crystal	symmetry	system	theory	remark	result
wurtzite BeO	P63mc	Ta on Be's site	r2SCAN	the spin is unsure	local magnetic moment on the Ta atom in charge state +2, within its PAW sphere 0.72 Bohr magnetons; local magnetic moment on the Ta atom in charge state +1, within its PAW sphere 1.39 Bohr magnetons; local magnetic moment on the Ta atom in charge state -4, within its PAW sphere 0.53 Bohr magnetons
Al7BN8	Cm	Ta on the B site (TaB), ordered alloy	r2SCAN	the spin is unsure	local magnetic moment on the Ta atom in charge state -1, within its PAW sphere 1.49 Bohr magnetons